Computed values

compound	case	method	remark	result
amorphous SiO2 with 4.1 OH per nm²	N atom (in C12H31MoN4; bonded to 2 C and Mo) of reacted Mo(NtBu)2(NMe2)2 (turned into C12H31MoN4 (with H from the slab, on O)), coverage 0.34 per nm²	r2SCAN+rVV10	one small patch, and a learned potential made the glass; the surface is metastable, as it has a lower form; other products may be lower	bond length N-C 1.45 Å; bond length N-Mo 1.97 Å; height above the adsorbate-free surface's top heavy atom 2.0 Å
hydroxylated monoclinic HfO$_{2}$($\bar{1}$11) surface (2.3 terminal OH/nm², 2.3 bridging OH/nm²)	N atom (bonded to 2 C and Zr; accepting an H bond from O; one of 2 alike) of intact adsorbed ZrCp(NMe2)3, coverage 0.76 × 10¹⁴ cm⁻²	r2SCAN+rVV10	-	bond length N-C 1.45 Å; bond length N-Zr 2.06 Å; hydrogen-bond length from H to its acceptor (accepted from O) 2.28 Å; height above the adsorbate-free surface's top heavy atom 1.9 Å